Computed values

At the DFT-PBEsol level, Cl at the Σ9 (221)[1-10] symmetric tilt grain boundary in bcc Mo (one solute atom per 0.89 nm²) (remark: the same calculation in r2SCAN missed its lab check) shows a solute binding energy at the most stable site relative to a substitutional site in bulk Mo, negative if bound of -2.07 eV.